First-principles data

With r2SCAN meta-GGA, we obtain for an O vacancy in amorphous In2O3 (Fermi level at the conduction band minimum, against ½O2) (remark: a learned potential made the glass; not checked against measurements) a standard deviation among samples of the formation energy at the energetically most favorable site, charge +2 of 0.11 eV and a standard deviation among samples of the formation energy at the energetically most favorable site, charge 0 of 0.24 eV.
Calculations on oxygen vacancy (V_O) in low-density amorphous InGaZnO$_{4}$ (ρ = 5.53 g/cm³) (Fermi level at the conduction band minimum, against ½O2) with HSE06 hybrid DFT (remark: a learned potential made the glass; not checked against measurements) yield a standard deviation among samples of the formation energy at the energetically most favorable site, charge +2 of 0.17 eV and a standard deviation among samples of the formation energy at the energetically most favorable site, charge 0 of 0.17 eV.
With HSE06 hybrid DFT, we obtain for interstitial H in amorphous In-Ga-Zn-O with an In:Ga:Zn atomic ratio of 1:4:1 (Fermi level at the conduction band minimum, against ½H2) (remark: a learned potential made the glass; not checked against measurements) a standard deviation among samples of the formation energy at the energetically most favorable site, charge +1 of 0.18 eV and a standard deviation σ over samples of the formation energy E$_{f}$(q = -1) at each sample's most stable site, with q = -1 limited to hydride geometries of 0.27 eV.
Calculations on V_O in a-In-Ga-Zn-O (In:Ga:Zn = 1:2:1) (Fermi level at the conduction band minimum, against ½O2) with DD-PBE0 (remark: a learned potential made the glass; not checked against measurements) yield a standard deviation among samples of the formation energy at the energetically most favorable site, charge +2 of 0.29 eV and a standard deviation among samples of the formation energy at the energetically most favorable site, charge 0 of 0.14 eV.